Computed values

With r²SCAN+rVV10, we obtain for the reaction O-H* + RuO4 → O-RuO3(OH)* on hydroxylated m-HfO₂(-111) (2.3 terminal OH/nm², 2.3 bridging OH/nm²) (1.31 nm² periodic slab model) (remark: other bonds change too; the reference surface relaxed to a lower form; the surface rearranged as it relaxed) an interatomic distance across the newly formed H–O bond in the relaxed product of 0.97 Å and an interatomic distance across the newly formed Ru–O bond in the relaxed product of 1.85 Å.
With r²SCAN+rVV10, we obtain for the reaction TiI4 → TiI3* + I* at a full inhibitor layer of aniline (bound by aniline → C6H6N* + ½ H2; 4.5 per nm²), less one molecule per cell, on clean (100) surface of TiN (1.78 nm² periodic slab model) a Bader charge of the reacting I atom at the transition state of -0.55 e.
Calculations on the reaction Cl* + Hf(NEtMe)4 → NEtMe* + HfCl(NEtMe)3 (Hf(NEtMe)4 = tetrakis(ethylmethylamido)hafnium) on α-cristobalite SiO₂(101) at a coverage of 4.9 Cl nm⁻² (1.63 nm² periodic slab model) with HSE06-D3(BJ)//r²SCAN+rVV10 (remark: r2SCAN+rVV10 missed its lab check on barriers; a lower path may exist) yield an energy barrier with respect to the adsorbed state of 0.99 eV and a transition-state level, with the zero of energy at the separated reactants of 0.18 eV.
With r²SCAN+rVV10, we obtain for the reaction [C2H3O2]* + WF6 → F* + [C2H3O2]WF5* at a full inhibitor layer of acetic acid (bound by AcOH → C2H3O2* + ½ H2; 7.4 per nm²), less one molecule per cell, on bare W(110) (1.48 nm² cell) (remark: an unconfirmed saddle) a reacting W-O distance at the transition state (shorter of two) of 2.03 Å, a max of the two reacting W-O distances at the TS of 4.24 Å, a reacting W-F distance at the transition state (shorter of two) of 2.03 Å and a max of the two reacting W-F distances at the TS of 2.49 Å.
With transition-state theory on r²SCAN+rVV10, we obtain for the reaction Co(iPr-amd)2 → Co(iPr-amd)* + iPr-amd* (Co(iPr-amd)2 = bis(N,N'-diisopropylacetamidinato)cobalt) on bare Ru(0001) (1.57 nm² cell, gas at 10 Pa) (remark: this method missed its lab check on sticking probabilities; a higher saddle may lie on the way; crowded by its periodic images; the adsorbed molecule has a nearly broken bond; the product can fall back, so it assumes a further step that takes 1 s; with estimated vibrations) a log10 of the net turnover frequency in s⁻¹ at 150 °C, neglecting competing reactions of -1.4, a log10 of the net turnover frequency in s⁻¹ at 250 °C, neglecting competing reactions of -1.2, a log10 of the net turnover frequency in s⁻¹ at 350 °C, neglecting competing reactions of -1.1 and a log10 of the net turnover frequency in s⁻¹ at 450 °C, neglecting competing reactions of -1.0.
Calculations on the reaction Ru(chd)(CO)3 → Ru(CO)3* + chd* (Ru(chd)(CO)3 = tricarbonyl(1,3-cyclohexadiene)ruthenium) at a full inhibitor layer of acetylacetone (enol) (bound by Hacac → C5H7O2* + ½ H2; 2.7 per nm²), less one molecule per cell, on clean (111) surface of copper (1.48 nm² periodic slab model) with rev-vdW-DF2//r²SCAN+rVV10 (remark: not checked against measurements; the inhibitors move aside, over an unknown barrier) yield an adsorbed-product state energy with respect to the isolated reactants of -0.60 eV.